ωB97M-V/C-PCM//B3LYP-D4 run on the aqueous cleavage of the Si-H bond of Si(OH)-H on an edge of a ten-atom cage cut from silicon and capped with H, as on a (100) face (a cluster model of silicon) by acid hydrolysis with H3O⁺, 3 further explicit waters, etchant at 1 mol/L, direct path with no adduct (remark: this method missed its lab check; probably too high, as the hydronium must stay beside the bond) finished: ΔG of the reactant complex vs. separated reactants (25 °C) = 33.5 kJ/mol, free energy change at 25 °C from the separate reactants to the transition state for Si-O bond making, Si-H bond breaking and H transfer = 131.5 kJ/mol, Gibbs energy ΔG of the post-reactive complex relative to the reactants at infinite separation (25 °C) = -37.0 kJ/mol
harmonic transition-state theory on RPBE//rev-vdW-DF2 run on reaction SiH4* + Cl* → SiH3* + HCl* on Mo(321) precovered with 7.2 Cl per nm², slab area 1.11 × 10⁻¹⁴ cm² per cell (remark: an adsorbed state may be short-lived; it may split as it lands; the barrier may be far too high, as the path may not begin at the reactant's lowest pose; the layer rearranges into a higher form than its reference, and a lower one may exist; the path's real top is probably higher; a lower path, on which other bonds change too, may exist; only an estimate, as no saddle converged) finished: log10 of the forward rate constant in s⁻¹ at 200 °C, per site at unit coverages = -21.0, log10 of the forward rate constant in s⁻¹ at 300 °C, per site at unit coverages = -15.1, log10 of the forward rate constant in s⁻¹ at 400 °C, per site at unit coverages = -10.9
ωB97X-D3(BJ) run on gas-phase insertion WH2Cp2 + SiHCl → WH(SiH2Cl)Cp2 finished: q(W) (Hirshfeld, product) = 0.15 e, q(Si) (Hirshfeld, product) = 0.14 e
ωB97M-V//ωB97X-D3(BJ) run on the gas-phase ligand exchange BHBr2 + SiH4 → BH2Br + SiH3Br (remark: not checked against measurements) finished: Δ_rH(298 K) = -7.5 kJ/mol, free enthalpy of reaction Δ_rG at 100 °C and 1 bar = -12.2 kJ/mol, free enthalpy of reaction Δ_rG at 200 °C and 1 bar = -13.5 kJ/mol, free enthalpy of reaction Δ_rG at 300 °C and 1 bar = -14.8 kJ/mol, free enthalpy of reaction Δ_rG at 400 °C and 1 bar = -16.1 kJ/mol
HSE06-D3(BJ)//r²SCAN+rVV10 run on pristine (0001) facet of h-La2O3, reaction LaCl3(CO)* + 3 H* (on O) → La vacancy holding 3 H + LaCl3(CO)(g) at a top La atom (originally bonded to 6 O), periodic surface cell, 1.20 nm² in area (remark: not checked against measurements; a state may be metastable) finished: etch product desorption energy = 5.54 eV
DFT-PBEsol run on β-Si3N4(0001) surface terminated with 6.0 NH2 and 6.0 NH per nm², band of the antisymmetric Hf-N stretch of N bonded to two C and Hf (mixed with the rock of CH3 bonded to N; one mode per cell) at the reacting site after the step N-H* + Hf(NMe2)4 → N-Hf(NMe2)3* + HNMe2, computational cell 1.5 nm² in area (remark: such values missed their lab check in r2SCAN+rVV10; the product may have lower forms; less sure, as it couples to atoms that were held) finished: vibrational frequency in the harmonic approximation = 504 cm^-1
r²SCAN+rVV10//rev-vdW-DF2 run on elementary step CHOH* → HCO* + H* on the Al/Cu-terminated η2-CuAl(001) surface, with cell axes ordered b < c < a (remark: the same calculation in rev-vdW-DF2 missed its lab check) finished: reaction barrier measured from the adsorbed reactant = 0.73 eV
DFT-PBEsol run on ScAl3 [Pm-3m], L12 structure, P = 8 GPa held constant, [100] uniaxial tension, other stresses relaxed, stress and strain zeroed at the hydrostatic state (remark: not checked against measurements; in r2SCAN an instability sets in before the peak) finished: ideal tensile strength (first maximum of the true stress) = 26.3 GPa, engineering strain at the peak of the tensile stress–strain curve = 47.5 %